Calculated properties

At the PBEsol on HSE06 geometries level, the Sb-vacancy pair (Sb_Ge–V_Ge) in Ge (at the measured lattice, charge -2, spin 1/2, about Cs symmetry, nucleus: Ge with 3 Ge at 2.48 to 2.53 Å, with the most spin, mean of 2 alike) (remark: probably depends on the cell's size) shows an integrated spin magnetization in the atom's Voronoi volume of 0.106 electrons.
At the ωB97M-V/C-PCM//B3LYP-D4 level, the solution-phase Si-Si bond oxidation of Si(SiH₃)₃-SiH₃ (Si cluster model, oxidizer: H₂SO₅, solvent: water) (concerted oxidation pathway, 3 extra explicit waters, 1 mol L⁻¹ pre-associated etchant) (remark: this method missed its lab check) shows a G(reactant complex) − G(separated reactants) at 25 °C of 37.4 kJ/mol, a Gibbs energy of the transition state relative to the separated reactants (2 Si-O bonds form, Si-Si breaks, O-O breaks and 2 H transfers, 25 °C) of 150.1 kJ/mol and a relative free energy of the product complex (PC) at 25 °C, with the sum of the isolated reactants set to zero of -444.7 kJ/mol.
At the r²SCAN level, an In atom (bonded to 6 O; 3.98 Å from the defect) at an O vacancy (charge +2; the missing O was bonded to 4 In; nearest metals In at 2.2 Å, In at 2.3 Å, In at 2.4 Å, In at 2.8 Å and Zn at 3.2 Å) in amorphous In-Zn oxide (In:Zn = 1:1) (remark: not checked against measurements; a learned potential made the glass; without the cell's charged background, about 0.2 eV higher per unit of positive charge; with the core hole its sign may differ) shows an In 1s binding energy shift in the initial-state approximation, relative to the In mean in the pristine film of 0.11 eV and an initial-state indium 1s core-electron binding energy minus that of the same atom without the defect of 0.22 eV.
At the B2GP-PLYP-D3(BJ)//ωB97X-D3(BJ) level, gaseous VH(NHMe)3 (name: hydridotris(methylamido)vanadium) (remark: not checked against measurements) shows a vertical ionization potential of 6.43 eV, an adiabatic ionisation energy of 5.78 eV and an EA (adiabatic) of 0.59 eV.
According to r²SCAN+rVV10, a surface O atom (bonded to Ir, and to Mo of the adsorbate; 0.8 Å above the adsorbate-free surface's top heavy atom) beside intact adsorbed MoCl5 on Ir(111), with a quarter layer of O in fcc hollows (2×2) (coverage 0.98 per nm²) (remark: may be in another magnetic state; at best metastable, as a reacted form is lower; a bond of the surface opens) has an interatomic distance between bonded O and Ir atoms of 1.97 angstrom and a bond length between surface O and adsorbate Mo of 1.76 angstrom.
According to r²SCAN, hydrogen at the Σ5 (001) twist grain boundary in face-centered cubic copper (solute coverage of one atom per 0.64 nm²) (remark: this method missed its lab check) has a segregation energy at the most stable site, relative to an interstitial site in bulk Cu (negative = favorable segregation) of -0.19 eV.
According to r²SCAN, an O atom (bonded to 3 In and 1 Zn; to 3 In without the defect; 2.98 Å from the defect) at an O vacancy holding one H (charge -1; as H on metal; the missing O was bonded to 2 In and 2 Zn; nearest metals In at 1.6 Å, In at 2.0 Å, Zn at 2.1 Å, Zn at 3.2 Å and Zn at 3.5 Å) in amorphous indium gallium zinc oxide with an atomic ratio of In:Ga:Zn = 5:1:3 (remark: not checked against measurements; a learned potential made the glass; metals trap two of the electrons, and in HSE06 such forms are almost never as stable as charge +1; without the cell's charged background, about 0.2 eV higher per unit of positive charge; with the core hole its sign may differ) has an O 1s binding energy shift in the initial-state approximation, relative to the O mean in the pristine film of 0.22 eV and an initial-state oxygen 1s core-electron binding energy minus that of the same atom without the defect of 0.45 eV.
According to ωB97M-V/SMD//B3LYP-D4, the aqueous cleavage of the Si-H bond of SiH(CH3)2-H (a cluster model of hydrogen-rich SiC or SiCO) by F⁻ (associative pathway, 3 additional explicit waters, etchant concentration 1 mol/L) (remark: this method missed its lab check) has a gas-phase electronic contribution to ΔG‡ at 25 °C of 35.5 kJ/mol, a solvation contribution to the Gibbs free energy of activation (implicit solvent, 25 °C) of 22.9 kJ/mol, a ZPE contribution to ΔG‡ at 25 °C of -9.4 kJ/mol, a thermal enthalpy contribution to the Gibbs free energy of activation at 25 °C of -1.5 kJ/mol and an entropic barrier −TΔS‡ at 25 °C of 53.4 kJ/mol.
At the RPBE ΔSCF on r²SCAN+rVV10 geometries level, a C atom (in C3NiO3; bonded to O and Ni, and to Pt of the surface; one of 2 alike) of the adsorbed product of the step Ni(CO)4 → Ni(CO)3* + CO* on bare Pt(111) (coverage 0.94 per nm²) (remark: its lab check passed, but had no case like this; the program warned about the relaxation's electronic state; the product may have lower forms) shows a BE(C 1s) relative to the Fermi edge with single-line experimental calibration of 285.82 eV.
At the PBEsol on rescaled r²SCAN geometries level, a freestanding 1.21-nm-thick (110)-oriented thin film of Rh in Fm3̄m, cubic (9 atomic planes, ordered array of 9.8 H adatoms per nm² on the upper surface) (remark: functionals differ widely on its moments) shows a largest atomic moment, m_max of 0.00 μ_B.
At the PBE0-D3(BJ) on r²SCAN+rVV10 geometries level, the reaction Si-O + HBr → Si-Br + H-O of one molecule with one Si-O bond in SiO₂ (amorphous, ordinary density, from bond switching) (single 1.64 Å bond picked for low TS energy, attacked Si 4-fold coordinated by O, leaving O 2-fold coordinated by Si, bond angle at that O 113°) (remark: barely checked against measurements; the glass is a bond-switching model; probably about 0.2 eV too low, to judge by coupled cluster on molecules; the highest of 2 saddles) shows a TS energy (relative to the isolated molecule and bare glass) of 0.60 eV and an E_a (from the molecule's lowest state next to the bond) of 0.86 eV.
According to r²SCAN, potassium impurity atoms dissolved in AlOs in Pm3̄m, cubic (Δμ_i ≤ 0 and vacancy E_f ≥ 0 as the only bounds on the rich limits, no limits from other compounds) (remark: this method missed its lab check; this route is in doubt) has an Os-rich equilibrium activation enthalpy of diffusion via V_Os, with its most stable site as the zero of energy of 3.87 eV and an Al-rich equilibrium activation enthalpy of diffusion via V_Os, with its most stable site as the zero of energy of 2.99 eV.
At the rev-vdW-DF2 level, the reaction Ru(CH2CHCHCH2)(PhEt)* → Ru(CH2CHCHCH2)* + PhEt* on Ru(0001) precovered with 7.5 CO per nm² (1.59 nm² cell, PhEt: ethylbenzene) (remark: this method missed its lab check on clean surfaces' barriers) shows an energy of the activated complex relative to the reactant in the gas phase of -1.83 eV and a change in apparent activation energy relative to the clean surface, both measured from the gas phase of 1.44 eV.
At the optB88-vdW//rev-vdW-DF2 level, the reaction Ti(NH2)Cp2* → TiCp2* + NH2* on N/Ti-terminated TiN(100) (remark: the same calculation in rev-vdW-DF2 missed its lab check) shows a forward activation barrier from the adsorbed reactant of 1.62 eV.
At the r²SCAN level, (001) cleavage through a layer of substitutional V on Mo sites in MoSi₂ in I4/mmm, tetragonal (C11b structure, 2.44 V per nm² or 1 per 4 primitive cells of the plane, neutral cell, cut between atomic planes 1.33 Å apart, with Si outermost on both sides, with V in the crystal before cleaving) shows a q_Bader(V) of 0.82 e, a shortest V-Si interatomic distance of 2.579 angstrom and a sheet-normal dilatation of -0.01 angstrom.
According to ωB97X-D3(BJ), the gas-phase protolysis Ti(CH3)2Cp2 + CH3OH → Ti(CH3O)(CH3)Cp2 + CH4 has a length of the reacting Ti–C bond in the first reactant of 2.14 angstrom, a first-reactant Mayer bond order for the Ti–C bond that undergoes reaction of 1.11, a Ti Hirshfeld charge (first reactant) of 0.34 e, a H–O interatomic distance for the bond undergoing reaction in the second reactant of 0.96 angstrom and a Mayer bond index for the H-O bond that reacts in the second reactant of 0.98.
According to HSE, Sb on Al's site in rhombohedral LaAlO3 in R-3c (net spin 0 μB at charge +2 and 1 μB at charge +1) (remark: one charge is never the lowest (negative U); such values missed their lab check) has a relaxation energy in charge state +2, from the equilibrium geometry of charge state +1 of 1.64 eV, a S_HR in charge state +2, from the geometry of charge state +1 of 23, an effective mode energy in charge state +2, one-dimensional +2/+1 configuration coordinate of 69 meV, an effective mode energy in charge state +1, one-dimensional +2/+1 configuration coordinate of 65 meV and a PL band width W(0 K) for hole capture by the +1 state of 0.75 eV.
At the HSE06 on r²SCAN+rVV10 geometries level, Ti-doped Pbcn HfO₂ (6.25 cat.% Ti) (epitaxially strained to the (001) plane of the polar phase at +2% biaxial strain, in its own lowest-energy orientation, single Hf₃₀Ti₂O₆₄ SQS) (remark: not checked against measurements) shows an E_HOMO − E_HOMO(polar Pca2_1 film), anion-aligned of -0.08 eV and a ΔE_CBM vs polar Pca21 film (anion alignment) of -0.05 eV.
According to rev-vdW-DF2, the step Al(CH₃)₃* + ZrF₄* → Al(CH₃)₃F* + ZrF₃* on ZrAl₃(110) (D0_23 structure, Al-terminated) (remark: the barrier may be too low, as DFT didn't follow the whole path) has a Zr-F bond length in the transition state (breaking bond) of 2.19 angstrom, an Al–F distance in the transition state, forming bond of 2.66 angstrom, a magnitude of the imaginary vibrational wavenumber at the saddle point, slab kept rigid of 76 cm-1, a net Bader charge of the adsorbate at the transition state of -1.13 e and a zero-point energy correction to the forward activation energy of 0.00 eV.
At the HSE level, interstitial O near the interface of monoclinic HfO2(001) on amorphous SiO2 (0.1 Å into the monoclinic HfO2 from interface 1, bonded to 1 O at charge +2, bonded to 2 Si at charge -2) (remark: one site in one model; its depth differs with its charge) shows a net spin magnetic moment in charge state -1 of 1 μ_B, an O–Si bond length, the shortest bond of the O atom, in charge state -1 of 1.649 angstrom, a q_IAO(O), charge state -1 of -0.50 e and a largest Hirshfeld atomic magnetic moment, on O, in charge state -1 of 0.87 μ_B.
At the PBEsol on r²SCAN geometries level, a W dopant on a Mo site in MoP in P6̄m2, hexagonal (remark: not checked against measurements) shows a W impurity formation energy, referenced to bulk W and bulk Mo of 0.50 eV.
According to r²SCAN ΔSCF on r²SCAN+rVV10 geometries, a Zr atom (bonded to 4 Cl, and to O of the surface) of intact adsorbed ZrCl4 on OH- and NH-covered beta-phase Si₃N₄(0001) (6.0 and 6.0 per nm², respectively) (at a coverage of 0.67/nm²) (remark: its lab check passed, but had no case like this; the surface is metastable, as it has a lower form; its calibration, in a metal, may not carry over; a bond of the surface opens; less sure for a transition metal in a compound) has a binding energy E_b of the zirconium 3d5/2 level with respect to the vacuum level of the surface without adsorbates (calibrated to one measured line) of 188.06 eV.
According to r²SCAN, an O atom (bonded to 1 Ga and 3 Zn; 3.08 Å from the defect) at an O vacancy (charge 0; the missing O was bonded to 4 Zn; nearest metals Zn at 1.5 Å, Zn at 1.7 Å, Zn at 2.4 Å, Zn at 2.9 Å and Zn at 3.0 Å) in a-Ga-Zn-O (cation ratio Ga:Zn = 1:5) (remark: not checked against measurements; a learned potential made the glass; includes a lasting rearrangement of the glass; with the core hole its sign may differ) has an O 1s binding energy shift in the initial-state approximation, relative to the O mean in the pristine film of 0.06 eV and an initial-state oxygen 1s core-electron binding energy minus that of the same atom without the defect of 0.19 eV.
According to HSE, the Al-Al pair (Al_Y–Al_Y) in bixbyite Y₂O₃ (charge +1, spin 1/2, on the Y site with 6 O at a mean 2.28 Å and the Y site with 6 O at a mean 2.28 Å, about C1 symmetry, nucleus: Y with 6 O at 2.24 to 2.34 Å, 3.83 Å from the atom with the most spin) (remark: a lower, rearranged state exists; the isotropic part lacks core polarization) has a ⁸⁹Y isotropic hyperfine coupling constant of 1.03 MHz and an Y-89 axial HFCC b (A∥ = a_iso + 2b) of 0.03 MHz.